MoCo2Al in Fm-3m; PET-OMat-S (machine-learned potential); bulk modulus: 179 GPa
L12 Ni₃Fe; GGA-PBE; bulk modulus: 197 GPa
VN in P63mc; GGA-PBEsol; bulk modulus: 249 GPa [lab value: VN (B1, Fm-3m): bulk modulus = 268 GPa (film on MgO substrate, may not reflect bulk value)]
PtAgCuAl in No. 47; EAM (force field) (remark: doubtful: it relaxed to a cell whose proportions differ from the given one's by over 8%); bulk modulus: 142 GPa
In₃Ga₂PSb₄ in No. 160; PET-OMAD-S (machine-learned potential); bulk modulus: 46 GPa
MgIr₆Ga₆ in No. 191; MACE-MPA-0 (machine-learned potential); bulk modulus: 172 GPa
Hf₂SnSiO₈ in No. 35; GGA-PBE; bulk modulus: 211 GPa
chalcopyrite MgSnAs₂ in No. 122; WC; bulk modulus: 51 GPa